Calculations on LiBe(CO3)F (R3) with HSE06 yield a theoretical direct band gap of 8.54 eV, a density ρ of 1.89 g/cm^3 and a formation energy with respect to competing phases of -4 meV atom⁻¹.

With HSE06, we obtain for Pb5As3O9Cl (P63/m, no. 176) a theoretical direct band gap of 3.71 eV.

With r2SCAN, we obtain for YbMoO4Cl (C2/m) a theoretical direct band gap of 0.46 eV.

With r2SCAN+rVV10, we obtain for Cd3BiTlTe5 (R3m, no. 160) a theoretical direct band gap of 1.13 eV.

Calculations on CaNa2Br4 (Cmmm, no. 65) with PBE yield a theoretical direct band gap of 4.34 eV.

With HSE06, we obtain for HfMoO7Te (P-1, no. 2) a theoretical direct band gap of 4.96 eV.

With r2SCAN+U, we obtain for VMnCs2F6 (P4/mmm, no. 123) a theoretical direct band gap of 3.24 eV.

With HSE06, we obtain for cesium dicyanamide (P1, no. 1) a theoretical direct band gap of 3.39 eV.

Calculations on PdNaF5 (C2/c, no. 15) with r2SCAN yield a theoretical direct band gap of 0.56 eV.

Calculations on HgCuCsS2 (I-4m2, no. 119) with HSE06 yield a theoretical direct band gap of 1.64 eV.

Calculations on MnSrF6 (R-3m, no. 166) with r2SCAN+U yield a theoretical direct band gap of 3.62 eV.

Calculations on MgCr2TiO6 (R3) with r2SCAN+U yield a theoretical direct band gap of 2.62 eV.

Calculations on RbS (P-62m) with HSE06 yield a theoretical direct band gap of 2.82 eV.

With HSE06, we obtain for ScAgSe2 (Pnma, no. 62) a theoretical direct band gap of 1.65 eV.

With HSEsol, we obtain for CuBiRb2Cl6 (Fm-3m, no. 225) a theoretical direct band gap of 3.27 eV, a density ρ of 3.97 g/cm^3 and a formation energy with respect to competing phases of 32 meV atom⁻¹.

With r2SCAN+rVV10, we obtain for GdI2Cl (C2/m) a theoretical direct band gap of 2.56 eV.

With HSEsol, we obtain for ZnCuNaS2 (P3m1, no. 156) a theoretical direct band gap of 1.39 eV, a density ρ of 4.03 g/cm^3 and a formation energy with respect to competing phases of 9 meV atom⁻¹.

Calculations on LiAlAsCl7 (P63mc) with HSE06 yield a theoretical direct band gap of 5.44 eV.

With HSE06, we obtain for PbAg2SiS4 (I-42m, no. 121) a theoretical direct band gap of 1.85 eV.

Calculations on Li3Zn2H13B2 (C2, no. 5) with PBE yield a theoretical direct band gap of 4.43 eV.

Calculations on ZrAl3ZnN5 (R3m, no. 160) with HSE06 yield a theoretical direct band gap of 3.94 eV, a density ρ of 4.59 g/cm^3 and a formation energy with respect to competing phases of 24 meV atom⁻¹.

With r2SCANh, we obtain for ThHfN2H2 (I-42d) a theoretical direct band gap of 3.34 eV, a density ρ of 9.99 g/cm^3 and a formation energy with respect to competing phases of 55 meV atom⁻¹.

With HSE06, we obtain for Fe4NaS4 (Cmmm, no. 65) a theoretical direct band gap of 0.83 eV.

With HSE06, we obtain for BeLu2Se4 (Fd-3m, no. 227) a theoretical direct band gap of 1.02 eV.

Calculations on tetragonal bismuth oxybromide (P4/nmm, no. 129) with HSEsol yield a theoretical direct band gap of 3.39 eV, a density ρ of 8.03 g/cm^3 and a formation energy with respect to competing phases of -76 meV atom⁻¹. When BiOBr (P4/nmm) is measured, the smallest direct gap is 3.0 eV (293 K, optical absorption) and the density is 8.082 g/cm³ (tetragonal, 288 K).

Calculations on Ba2SrMoO6 (P21/c) with HSE06 yield a theoretical direct band gap of 3.68 eV.

Calculations on LaRbF4 (P4/mmm, no. 123) with r2SCANh yield a theoretical direct band gap of 8.58 eV, a density ρ of 4.56 g/cm^3 and a formation energy with respect to competing phases of 24 meV atom⁻¹.

Calculations on RhLiSe2 (P-3m1, no. 164) with HSE06 yield a theoretical direct band gap of 1.54 eV.

With PBE0, we obtain for potassium tetrafluoroiodate (P4/mbm, no. 127) a theoretical direct band gap of 5.33 eV, a density ρ of 3.34 g/cm^3 and a formation energy with respect to competing phases of 8 meV atom⁻¹.

Calculations on GaOF (Pmmn, no. 59) with HSE06 yield a theoretical direct band gap of 5.08 eV.

With HSE06, we obtain for BaPoO3 (R3c) a theoretical direct band gap of 3.36 eV and a density ρ of 7.41 g/cm^3.

With HSE06, we obtain for Sn2Pd2VSc (I-42d, no. 122) a theoretical direct band gap of 0.89 eV.